DFT results

compound  symmetry  method  median optical transition energy [eV]  hole effective mass (harmonic mean over directions) [m_0]
BaSrLa2Cu2S6  Amm2, No. 38  GGA-PBEsol  5.272  0.703